Calculated properties

Q: What does r2SCAN+rVV10//rev-vdW-DF2 give for SiHF(a) → SiF(a) + H(a) on NiSi(111)-Ni/Si (remark: the same calculation in rev-vdW-DF2 missed its lab check; the surface itself rearranges)?
A: The reaction barrier measured from the adsorbed reactant is 0.30 eV.

Task: estimate the r2SCAN+rVV10//rev-vdW-DF2 result for CH2CNC(ads) → CH2C(ads) + CN(ads) on Rh(111) (remark: the same calculation in rev-vdW-DF2 missed its lab check; the slab's lower magnetic state isn't used).
Answer: reaction barrier measured from the adsorbed reactant 0.58 eV